HgZnSeTe [R3m], -3% biaxial strain in the (10-10) plane, other dimensions held
functional: GGA-PBEsol
mean distance to the nearest neighbour: 2.535 Å
shortest distance from Se to its first shell of neighbours: 2.493 Å
longest distance from Se to its first shell of neighbours: 2.580 Å

ZrTi3O8 [C222], +3% biaxial strain in the (010) plane, other dimensions held
functional: GGA-PBE
mean distance to the nearest neighbour: 2.009 Å
shortest distance from Zr to its first shell of neighbours: 2.117 Å
longest distance from Zr to its first shell of neighbours: 2.126 Å

Ag2Ni3P [R-3m], same cell size and shape as Mg2Ni3P
functional: GGA-PBE
mean distance to the nearest neighbour: 2.438 Å
mean distance from the Ag site to its 16 nearest neighbours: 2.850 Å

CdCl2 [R-3m], (0001) in-plane biaxial strain of +1.5%, no out-of-plane cell relaxation
functional: r2SCAN+D3(BJ)
mean distance to the nearest neighbour: 2.656 Å
shortest distance from Cl to its first shell of neighbours: 2.656 Å
longest distance from Cl to its first shell of neighbours: 2.656 Å

W2MoSi6 [C222], (001) in-plane biaxial strain of +1%, no out-of-plane cell relaxation
functional: GGA-PBEsol
mean distance to the nearest neighbour: 2.562 Å
shortest distance from W to its first shell of neighbours: 2.577 Å
longest distance from W to its first shell of neighbours: 2.687 Å

TiSnSe4, two-dimensional (2D) nanosheet
functional: GGA-PBE
mean distance to the nearest neighbour: 2.615 Å
height between the outermost atoms: 3.156 Å
lattice constant a: 3.643 Å
lattice constant b: 6.631 Å
mean distance from the Ti site to its 6 nearest neighbours: 2.594 Å

PdSeS [Pca2_1], (001) in-plane biaxial strain of +2%, no out-of-plane cell relaxation
functional: rev-vdW-DF2
mean distance to the nearest neighbour: 2.317 Å
shortest distance from Se to its first shell of neighbours: 2.285 Å
longest distance from Se to its first shell of neighbours: 2.502 Å

TiMoTe4 [P-6m2], +0.75% shear strain between [1-100] and [11-20]
functional: rev-vdW-DF2
mean distance to the nearest neighbour: 2.754 Å
shortest distance from Mo to its first shell of neighbours: 2.744 Å
longest distance from Mo to its first shell of neighbours: 2.750 Å

NiSb2 [Pnnm], -1.5% biaxial strain in the (010) plane, other dimensions held
functional: GGA-PBE
mean distance to the nearest neighbour: 2.538 Å
shortest distance from Ni to its first shell of neighbours: 2.538 Å
longest distance from Ni to its first shell of neighbours: 2.567 Å

K2PtC2 [P-3m1], (11-20) in-plane biaxial strain of +4.5%, no out-of-plane cell relaxation
functional: GGA-PBEsol
mean distance to the nearest neighbour: 2.146 Å
shortest distance from Pt to its first shell of neighbours: 2.061 Å
longest distance from Pt to its first shell of neighbours: 2.061 Å

Cs2CuBiCl6 [Fm-3m], on the lattice of Cs2CuInCl6
functional: GGA-PBEsol
mean distance to the nearest neighbour: 2.652 Å
mean distance from the Bi site to its 6 nearest neighbours: 2.664 Å

NbReS4, sheet, +2.4% biaxial strain in its plane
functional: GGA-PBE
mean distance to the nearest neighbour: 2.426 Å
height between the outermost atoms: 3.143 Å
shortest distance from Nb to its first shell of neighbours: 2.472 Å
longest distance from Nb to its first shell of neighbours: 2.483 Å

ordered Cd0.5Zn0.5Cl2, two-dimensional (2D) nanosheet, in-plane εxx = εyy = +2%
functional: GGA-PBE
mean distance to the nearest neighbour: 2.532 Å
height between the outermost atoms: 2.900 Å
shortest distance from Cd to its first shell of neighbours: 2.657 Å
longest distance from Cd to its first shell of neighbours: 2.736 Å

BiSbTe3, sheet, +0.75% biaxial strain in its plane
functional: GGA-PBEsol
mean distance to the nearest neighbour: 3.030 Å
height between the outermost atoms: 7.406 Å
shortest distance from Sb to its first shell of neighbours: 2.967 Å
longest distance from Sb to its first shell of neighbours: 3.182 Å

GaBO2Se [Cc], same cell size and shape as GaBO2Te
functional: GGA-PBEsol
mean distance to the nearest neighbour: 1.726 Å
mean distance from the Se site to its 2 nearest neighbours: 2.423 Å

TiO2 [Fm-3m], same cell size and shape as HfO2
functional: GGA-PBEsol
mean distance to the nearest neighbour: 2.184 Å
mean distance from the Ti site to its 8 nearest neighbours: 2.184 Å

WMoO6 [Imma], +1% biaxial strain in the (100) plane, other dimensions held
functional: r²SCAN
mean distance to the nearest neighbour: 1.815 Å
shortest distance from Mo to its first shell of neighbours: 1.717 Å
longest distance from Mo to its first shell of neighbours: 1.915 Å

ordered In0.5Ga0.5S0.125Se0.875 [P3m1], (0001) in-plane biaxial strain of +1.5%, no out-of-plane cell relaxation
functional: r2SCAN+D3(BJ)
mean distance to the nearest neighbour: 2.544 Å
shortest distance from Se to its first shell of neighbours: 2.507 Å
longest distance from Se to its first shell of neighbours: 2.622 Å

Fe2PCl, two-dimensional (2D) nanosheet
functional: GGA-PBEsol
mean distance to the nearest neighbour: 2.312 Å
height between the outermost atoms: 3.196 Å
lattice constant a: 3.427 Å
mean distance from the P site to its 4 nearest neighbours: 2.280 Å

TiVSi4 [Amm2], (001) in-plane biaxial strain of +3.6%, no out-of-plane cell relaxation
functional: GGA-PBEsol
mean distance to the nearest neighbour: 2.537 Å
shortest distance from Ti to its first shell of neighbours: 2.631 Å
longest distance from Ti to its first shell of neighbours: 2.811 Å

AgCrSe2 [R-3m], same cell size and shape as NaCrSe2
functional: GGA-PBE
mean distance to the nearest neighbour: 2.685 Å
mean distance from the Ag site to its 6 nearest neighbours: 2.963 Å

BaSrZrSnO6 [F-43m], +1.6% biaxial strain in the (001) plane, other dimensions held
functional: GGA-PBEsol
mean distance to the nearest neighbour: 2.244 Å
shortest distance from O to its first shell of neighbours: 2.051 Å
longest distance from O to its first shell of neighbours: 2.097 Å

ordered PbS0.5Se0.5, two-dimensional (2D) nanosheet
functional: GGA-PBEsol
mean distance to the nearest neighbour: 2.726 Å
height between the outermost atoms: 2.779 Å
lattice constant a: 4.254 Å
lattice constant b: 4.256 Å
mean distance from the Pb site to its first shell of neighbours: 2.928 Å

TaWSe4, sheet
functional: GGA-PBEsol
mean distance to the nearest neighbour: 2.542 Å
height between the outermost atoms: 3.386 Å
lattice constant a: 3.356 Å
lattice constant b: 5.815 Å
mean distance from the Se site to its 3 nearest neighbours: 2.556 Å

Ga6P2AsSb3 [P3m1], under +1.5% shear between [0001] and [11-20]
functional: GGA-PBEsol
mean distance to the nearest neighbour: 2.471 Å
shortest distance from Ga to its first shell of neighbours: 2.356 Å
longest distance from Ga to its first shell of neighbours: 2.654 Å

Ge2Au2Te5 [P-3m1], same cell size and shape as Ge2Ga2Te5
functional: rev-vdW-DF2
mean distance to the nearest neighbour: 2.949 Å
mean distance from the Au site to its 6 nearest neighbours: 2.928 Å

ZnIn6GeN8 [P3m1], +2.25% shear strain between [1-100] and [0001]
functional: GGA-PBE
mean distance to the nearest neighbour: 2.039 Å
shortest distance from Zn to its first shell of neighbours: 2.032 Å
longest distance from Zn to its first shell of neighbours: 2.065 Å

TiTaO4 [Pmn2_1], same cell size and shape as TiVO4
functional: GGA-PBE
mean distance to the nearest neighbour: 1.941 Å
mean distance from the Ta site to its 6 nearest neighbours: 1.997 Å

monoclinic InSe, (001) in-plane biaxial strain of +3.6%, no out-of-plane cell relaxation
functional: PBE+D3(BJ)
mean distance to the nearest neighbour: 2.724 Å
shortest distance from In to its first shell of neighbours: 2.724 Å
longest distance from In to its first shell of neighbours: 2.905 Å

CoNi2Al3 [P4/mmm], (001) in-plane biaxial strain of +2%, no out-of-plane cell relaxation
functional: GGA-PBEsol
mean distance to the nearest neighbour: 2.501 Å
shortest distance from Al to its first shell of neighbours: 2.484 Å
longest distance from Al to its first shell of neighbours: 2.914 Å

Fe3PtPdNi [Amm2], +1.6% uniaxial strain along [100], other dimensions held
functional: GGA-PBE
mean distance to the nearest neighbour: 2.586 Å
shortest distance from Fe to its first shell of neighbours: 2.539 Å
longest distance from Fe to its first shell of neighbours: 2.829 Å

Zn2PBr, sheet, +1.5% uniaxial strain along a shortest lattice vector
functional: GGA-PBEsol
mean distance to the nearest neighbour: 2.350 Å
height between the outermost atoms: 3.615 Å
shortest distance from P to its first shell of neighbours: 2.249 Å
longest distance from P to its first shell of neighbours: 2.298 Å
transverse strain in the plane: -0.702 %